DFT results

Formula, Space group, Theory, Result
rhombohedral Y₃HfFe₈, "R3m, no. 160", r2SCAN, elastic constant (C11) 182 GPa; elastic constant (C12) 84.2 GPa; elastic constant (C13) 73.1 GPa; elastic constant (C33) 193 GPa; elastic constant (C44) 46.9 GPa; elastic constant (C14) -9.3 GPa
LiAuI4, P21/c, r2SCAN+rVV10, elastic constant (C44) 8.8 GPa; elastic constant (C55) 9.6 GPa; elastic constant (C66) 7.5 GPa; elastic constant (C15) -4.6 GPa; elastic constant (C25) 4.0 GPa; elastic constant (C35) -0.2 GPa